Calculated properties

| Compound | Space group | System | Theory | Result |
|---|---|---|---|---|
| Ca5La2O8 | Immm | - | DFT-r2SCAN | shear modulus 57 GPa; modulus of elasticity 144 GPa |
| Ra2TaMoO6 | Fm-3m | - | r2SCAN+U | enthalpy of formation -3.01 eV atom⁻¹ |
| BaPb2As2 (0001) | R-3m | - | r2SCAN+rVV10 | surface energy 0.25 J m⁻² |
| Nb5Sb9Se20 | P1 | - | r2SCAN+D4 | volume 26.9 Å³ per atom |
| Sc5HfN5 | C2/m | - | r2SCAN+rVV10 | volume 12.4 Å³ per atom |
| perovskite YTiO3 | Pnma | (112) surface | DFT-r2SCAN | surface energy 1.36 J m⁻² |
| MgAlGe (001) | Pnma | - | DFT-r2SCAN | surface energy 0.58 J m⁻² |
| Pt3Bi4 | P-3m1 | - | r2SCAN+D4 | bulk modulus K 78 GPa |
| SbAsO4 | C2221 | - | DFT-HSE06 | net magnetic moment μ 0.00 Bohr magnetons per atom |
| Ru2PtGa3 (151) | Cmmm | - | DFT-r2SCAN | surface energy 1.87 J m⁻² |
| Ti4VN5 | C2/m | - | DFT-r2SCAN | volume 9.4 Å³ per atom |
| Ta3Se2 | I4/mmm | - | r2SCAN+D4 | enthalpy of formation -0.59 eV atom⁻¹ |